Calculated properties

Formula; Symmetry; Theory; Result
Ba2FeOsO6; No. 166; r²SCAN+U; site moments (Fe) 3.84 μB
ScPdAs; No. 189; r²SCAN; "wavelength (dip in reflectance) 410 nm; reflectance (dip in reflectance) 41 %"
Ta4CuGe; No. 124; r²SCAN; resistivity times mean free path along worst axis 20.8 ×10⁻¹⁶ Ω m²
SrRhAsO6; No. 149; r²SCAN; "electron density of states mass 12 m_e; effective density of conduction states at 300 K 1.1e+21 per cm³; distance to the next conduction band of its spin 0.10 eV; hole mass 2.0 m_e; hole density of states mass 3.6 m_e; effective density of valence states at 300 K 1.7e+20 per cm³"